Simulation summary

r²SCAN+D3(BJ) run on ZnHfN2 (I-42d, #122), ε_biax = +1.6% in the (001) plane (remark: without LO-TO splitting) finished: ω_max(Γ) = 749 1/cm
r²SCAN run on Ti4WIn3 (P4/mmm, #123) finished: D_calc = 8.157 g/cm3, ⟨d_NN⟩ = 2.851 Å, a-axis length = 3.220 Å, unit-cell parameter c = 14.13 Å, average of the 14 shortest interatomic distances from the In site = 3.123 Å
r²SCAN run on CaMgGe (P4/nmm, #129) (remark: without LO-TO splitting) finished: ω_max(Γ) = 294 1/cm
r²SCAN run on Mo2Ru3Ni (P3m1, #156), under +2.25% shear between [11-20] and [1-100] (remark: without LO-TO splitting) finished: ω_max(Γ) = 250 1/cm
PBEsol run on Pb5S2Se3 (R-3m, #166) finished: formation enthalpy = -0.55 eV atom⁻¹
PBEsol run on SrCu2SiS4 (I-42m, #121), under biaxial strain of +3.6% in the (001) plane, other dimensions fixed (remark: doubtful) finished: static ε_r = 13.0
SevenNet-l3i5 (machine-learned potential) run on Y6Ge2TeSe3 (C2) finished: shear modulus (VRH average) = 29.37 GPa, modulus of elasticity (Hill average) = 75.86 GPa, highest Γ-point phonon frequency of the simulation cell = 207.9 1/cm, ΔE_mix vs. Immm Y3GeTe2 and Immm Y3GeSe2 = 6.842 meV per atom, polycrystalline Poisson's ratio ν (Hill average) = 0.291, longitudinal sound velocity v_l (polycrystalline) = 4.221 km s⁻¹
r²SCAN run on Ca2ZnSnN (P4/mmm, #123) finished: D_calc = 4.512 g/cm3, ⟨d_NN⟩ = 2.443 Å, a-axis length = 5.177 Å, unit-cell parameter c = 3.821 Å, average of the 2 shortest interatomic distances from the Zn site = 1.911 Å